Formula & System & Theory & Remark & Result \\
\hline
reaction Mo(C6H6)2* + O* → Mo(cyclo[CCHCHCHCHCH])(C6H6)* + OH* on Mo(111) & - & harmonic transition-state theory on rev-vdW-DF2 & this method missed its lab check on barriers & log₁₀(k_1/s⁻¹), forward step, per site with θ = 1 for each adsorbed reactant, T = 200 °C 4.8; log₁₀(k_1/s⁻¹), forward step, per site with θ = 1 for each adsorbed reactant, T = 300 °C 6.2; log₁₀(k_1/s⁻¹), forward step, per site with θ = 1 for each adsorbed reactant, T = 400 °C 7.2 \\
the reaction Rh(CH2CHCHCH2)(Cp)* → Rh(cyclo[CCHCHCHCH])(CH2CHCHCH2)* + H* on Rh(111) precovered with 1.9 (Cp) per nm² & 1.57 nm² cell & harmonic transition-state theory on optB88-vdW//rev-vdW-DF2 & the same calculation in rev-vdW-DF2 missed its lab check on clean surfaces' barriers; an adsorbate's ring lies on the surface, and has nearly left its metal; an adsorbed state may be short-lived; may be too fast, as any rise to the separated fragments isn't counted & decadic logarithm of the forward rate coefficient in s⁻¹ at 200 °C 7.4; decadic logarithm of the forward rate coefficient in s⁻¹ at 300 °C 8.4; decadic logarithm of the forward rate coefficient in s⁻¹ at 400 °C 9.0 \\
Ru(CO)₄* dissociation into Ru(CO)₃* and CO* on H-precovered Ru(0001) (9.8 H/nm²) & 1.02 nm² surface supercell & harmonic transition-state theory on r2SCAN+rVV10//rev-vdW-DF2 & the same calculation in rev-vdW-DF2 missed its lab check on clean surfaces' barriers; a ligand is bound by another atom than usual; it may split as it lands; may be too fast, as any rise to the separated fragments isn't counted & decadic logarithm of the forward rate coefficient in s⁻¹ at 200 °C 11.2; decadic logarithm of the forward rate coefficient in s⁻¹ at 300 °C 11.6; decadic logarithm of the forward rate coefficient in s⁻¹ at 400 °C 11.9 \\
bond scission in adsorbed CH₂CHCH₂ yielding CH₂CHCH* + H* on the Ni/Si termination of NiSi(010) (Miller indices for b < a < c) & - & harmonic transition-state theory on rev-vdW-DF2 & this method missed its lab check on barriers & decadic logarithm of the forward rate coefficient in s⁻¹ at 200 °C 6.5; decadic logarithm of the forward rate coefficient in s⁻¹ at 300 °C 7.6; decadic logarithm of the forward rate coefficient in s⁻¹ at 400 °C 8.4; log10 of the reverse rate constant in s⁻¹ at 300 °C, per site at unit coverages 7.8 \\